Simulation summary

We ran GGA-PBEsol on the band of the Si-O stretch of OH bonded to Si (mixed with the motion of the slab's own bonds; the higher in wavenumber of 2 such; one mode per cell) at the reacting site before the step O-H* + Si2Cl6 → O-Si(SiCl3)Cl2* + HCl (SiCl3 = trichlorosilyl) on SiO2 (amorphous, surface OH: 4.1 nm⁻²) (computational cell 1.5 nm² in area) (remark: one small patch, and a learned potential made the glass) and found that its average length of the stretching bonds is 1.629 Å.

When the band of the Si-H stretch of SiH bonded to three Si (2 modes per cell) at the reacting site before the step Si2H5* → SiH* + SiH4(g) (at two bonded surface atoms (Si-Si2H5 and Si-H)) on otherwise hydrogen-covered silicon (110) face (computational cell 1.3 nm² in area) is calculated with r2SCAN+rVV10, the average length of the stretching bonds is 1.493 Å and the Cartesian force constant of the bonded pair projected onto the bond axis is 15.9 eV/Å².

When the band of the N-H stretch of weakly hydrogen-bonded NH bonded to two Si (one mode per cell) at the reacting site after the step N-MoF5* + N2H4 → N-MoF4(NHNH2)* + HF (earlier: MoF6 binds at N-H and loses F as HF; one surface proton had also moved) on β-Si3N4(0001) (NH2: 6.0 nm⁻², NH: 6.0 nm⁻²) (computational cell 1.5 nm² in area) is calculated with r2SCAN+rVV10 (remark: the product may have lower forms), the average length of the stretching bonds is 1.018 Å, the Cartesian force constant of the bonded pair projected onto the bond axis is 39.7 eV/Å² and the dHB(H···F) is 2.24 Å.